Calculated properties

formula	system	method	remark	initial-state ΔBE(O 1s) vs. the O mean in the defect-free film [eV]	ΔEB(O 1s, initial state) with respect to the same site in the defect-free cell [eV]
low-density amorphous structure of InGaZnO4 at 5.53 grams per cubic centimetre	O atom (bonded to 1 In, 1 Ga and 1 Zn; 2.66 Å from the defect) at an O vacancy (charge +2; the missing O was bonded to 2 Ga and 1 Zn; nearest metals Ga at 1.8 Å, Zn at 2.0 Å, Ga at 2.1 Å, Ga at 3.3 Å and Ga at 3.7 Å)	r²SCAN	not checked against measurements; a learned potential made the glass; without the cell's charged background, about 0.2 eV higher per unit of positive charge; with the core hole its sign may differ	0.07	0.61